Calculated properties

We ran r2SCAN, of the electrons alone, at long wavelengths on CsTaWO6 in R3m and found that its refr. index is 2.177 and its optical birefringence is 0.153.
We ran r2SCAN, of the electrons alone, at long wavelengths on CsCaTaO4 in I-4 and found that its refr. index is 1.548 and its optical birefringence is 0.001.
We ran r2SCAN, of the electrons alone, at long wavelengths on CsTlF4 in P4/mmm and found that its refr. index is 1.539 and its optical birefringence is 0.006.
We ran r2SCAN, of the electrons alone, at long wavelengths on chalcopyrite CuAlS2 and found that its refr. index is 2.449 and its optical birefringence is 0.021. Measurements on it find a refractive index of 2.4 (chalcopyrite).
We ran r2SCAN, of the electrons alone, at long wavelengths on AlTaO4 in Cmmm and found that its refr. index is 2.067 and its optical birefringence is 0.296.
We ran r2SCAN, of the electrons alone, at long wavelengths on BaSrTi2O6 in R3m and found that its refr. index is 2.319 and its optical birefringence is 0.071. When Ba0.5Sr0.5TiO3 (alloy, Pm-3m) is measured, the refractive index is 1.97 (film, at 800 nm).
We ran r2SCAN, of the electrons alone, at long wavelengths on Cs3Pb2F7 in C2/c and found that its refr. index is 1.617 and its optical birefringence is 0.020.
When CsLiHfSe3 in Cmcm is calculated with r2SCAN, of the electrons alone, at long wavelengths, the refr. index is 2.475 and the optical birefringence is 0.593.
We ran r2SCAN, of the electrons alone, at long wavelengths on Na2GaAlSi2O8 in P2_1 and found that its refr. index is 1.571 and its optical birefringence is 0.004.
When zircon-type ScVO4 in I4_1/amd is calculated with PBEsol, of the electrons alone, at long wavelengths, the refr. index is 2.258 and the optical birefringence is 0.206.
When Li2Mo2O7 in C2/m is calculated with r2SCAN, of the electrons alone, at long wavelengths, the refr. index is 1.886 and the optical birefringence is 0.278.
When Ga2Te3 in Cc is calculated with r2SCAN, of the electrons alone, at long wavelengths, the refr. index is 3.104 and the optical birefringence is 0.156.
We ran r2SCAN, of the electrons alone, at long wavelengths on CaCd(SeCN)4 in P-1 and found that its refr. index is 1.864 and its optical birefringence is 0.401.
We ran r2SCAN, of the electrons alone, at long wavelengths on HfHF3 in R-3m and found that its refr. index is 1.938 and its optical birefringence is 0.553.
We ran r2SCAN, of the electrons alone, at long wavelengths on Rb2SrHfO4 in Pc and found that its refr. index is 1.647 and its optical birefringence is 0.011.
When ZrV2O7 in Pnnm is calculated with r2SCAN, of the electrons alone, at long wavelengths, the refr. index is 1.932 and the optical birefringence is 0.023.